DFT results

| Crystal | Case | Functional | Remark | Result |
|---|---|---|---|---|
| OH-terminated α-cristobalite SiO2(101) bearing 4.9 single Si–OH groups per square nanometer | C atom (in C4H11O3Si; bonded to 3 H and C; one of 2 alike) of the adsorbed product of the step O-Si(OEt)3* + H2O → O-Si(OH)(OEt)2* + EtOH (earlier: Si(OEt)4 binds at O-H and loses OEt as EtOH), at a coverage of 0.61/nm² | r2SCAN on r2SCAN+rVV10 geometries | the product may have lower forms | ground-state QTAIM charge of C 0.03 e; Bader atomic charge q(C) in the core-hole final state, hole charge counted -1.12 e; adsorbate Bader electron gain in the core-hole state (overstates charge transfer) 0.05; range of initial-state C 1s core-level shifts among like atoms (max − min) 0.08 eV |
| p(2×1)-O/Mo(110) (0.5 ML, threefold hollow) | C atom (bonded to 2 H and 2 C; C-C 1.52 to 1.53 Å) of intact adsorbed HexSH, at a coverage of 0.89/nm² | r2SCAN on r2SCAN+rVV10 geometries | at best metastable, as a reacted form is lower; the hole is probably overscreened in this small cell | Bader atomic charge q(C) in the core-hole final state, hole charge counted -1.05 e; adsorbate Bader electron gain in the core-hole state (overstates charge transfer) 0.46 |